Computed values

C4O6 in P21/c / SevenNet-0+D3(BJ) (machine-learned potential) (remark: doubtful: it relaxed to a cell whose proportions differ from the given one's by over 8%; without LO-TO splitting) / maximum zone-center phonon frequency (no LO-TO splitting): 1992 cm-1
rutile SnO2 in P42/mnm, +1.6% uniaxial strain along [110] / LAK / theoretical electronic band gap: 1.8 eV [expt.: SnO2 (P42/mnm): band gap = 3.5 eV (n-type electrode)]
Ba₂CaAl in #123 / GGA-PBEsol / enthalpy of formation: -0.1 eV/atom
Li₂H₆PtO₆ in #147, -2.25% (0001) biaxial strain, out-of-plane dimension fixed / HSE06+D3 / theoretical smallest direct gap: 4.644 eV / strain-induced change in total energy: 4.278 meV/atom / average in-plane normal stress (+ tensile, − compressive): -3.568 GPa
Y3Co2Ga in P4/mmm, -2.25% biaxial strain in the (001) plane, other dimensions held / LDA (remark: doubtful) / magnetic moment: 0.1 μ_B/atom
K₂LiSb in #160 / PET-OMat-S (machine-learned potential) / elastic tensor component C44: 7.69 GPa / Poisson's ratio (Hill): 0.187 / aggregate compressional wave velocity VP: 2.921 km/s / aggregate shear-wave velocity VS: 1.813 km/s / Debye characteristic temperature from elastic data: 181.1 K
MnPtF₆ in #148, +3% uniaxial deformation along [112̄0], cell otherwise fixed / AM05 / magnetic moment: 0.0 μ_B/atom
SrLaAgSe₃ in #63 / GGA-PBEsol / volume per atom: 27 Å³/atom
Co4Ni2AlIn5 in I4/mmm / HISS / theoretical electronic band gap: 0.0 eV
TiW2CN2 in P3m1 / PBEsol+DMFT / largest lasting magnetic moment of any d shell in the paramagnetic regime: 0.148 μ_B / max. d-shell μ_inst: 1.498 μ_B / mass enhancement m*/m: 1.133
Pd₂Au in #71 / HSE06 / near-Fermi-level density of states (DOS, window half-width ≈ 0.2 eV): 0.906 states/eV per atom / average Fermi velocity: 3.714 10⁵ m/s
Ti2Pd2GeSi in R3m, +2.4% biaxial strain in the (0001) plane / GGA-PBEsol (remark: without LO-TO splitting) / maximum zone-center phonon frequency (no LO-TO splitting): 317 cm-1
Mg₃Hg₃Se₂S₄ in #8, with the lattice vectors of Cd₃Hg₃Se₂S₄ / OFR2 / theoretical electronic band gap: 0.9 eV
SrRuSi₃ in #107 / LAK / theoretical electronic band gap: 0.0 eV
YAlSi in #129 / rev-vdW-DF2 / enthalpy of formation: -0.5 eV/atom
MgPtNiAl in #216 / GGA-PBEsol (remark: without LO-TO splitting) / maximum zone-center phonon frequency (no LO-TO splitting): 338 cm-1
CaNi₂Si in #59 / GGA-PBEsol / K0: 80 GPa
Hf₂NbRh₆Zn₃ in #71, [010] axis strained uniaxially by -2.25% / HSEsol / volume per atom: 14 Å³/atom
WMo₂Cr in #216 / LAK / enthalpy of formation: 0.2 eV/atom
YRu₂Ga₃ in #191 / PET-MAD-S 1.6 (machine-learned potential) / volume per atom: 17 Å³/atom
CaScZn₄ in #216 / HSE06 (remark: doubtful: it includes the strain energy of another functional's geometry) / enthalpy of formation: -0.3 eV/atom
Cu2CdSnSeTe3 in Cm / N12 / near-Fermi-level density of states (DOS, window half-width ≈ 0.2 eV): 0.041 states/eV per atom
Rb₂KNbO₄ in #121 / r²SCAN / Debye characteristic temperature from elastic data: 182.8 K
Co₃Si in #194 / GFN1-xTB (tight binding) (remark: without LO-TO splitting) / maximum zone-center phonon frequency (no LO-TO splitting): 403 cm-1
Nb2VCN2 in Cm / GGA-PBEsol (remark: without LO-TO splitting) / maximum zone-center phonon frequency (no LO-TO splitting): 672 cm-1
Ca₂AuCu in #38 / PET-MAD-S 1.6 (machine-learned potential) / enthalpy of formation: -0.5 eV/atom
Ag₂GeCdCl₆ in #146 / HSE06 / theoretical smallest direct gap: 3.883 eV
RhGeO4 in Cmmm, -1% uniaxial strain along [010] / GGA-PBEsol (remark: without LO-TO splitting) / maximum zone-center phonon frequency (no LO-TO splitting): 816 cm-1
MgAu₂AgAl₂ in #164 / r²SCAN / mass density: 9.564 g/cc / nearest-neighbor distance averaged over all atoms: 2.699 Å / lattice constant a: 4.504 Å / length of lattice vector c: 5.734 Å / mean distance between the magnesium site and the 14 closest atoms: 2.979 Å
Hg₄SSe₃ in #47 / r²SCAN (remark: doubtful) / near-Fermi-level density of states (DOS, window half-width ≈ 0.2 eV): 0.432 states/eV per atom
PdAg in #221 / RPA@r²SCAN / enthalpy of formation: 0.0 eV/atom
CuNi2Si in P4/mmm / r²SCAN / near-Fermi-level density of states (DOS, window half-width ≈ 0.4 eV): 0.481 states/eV per atom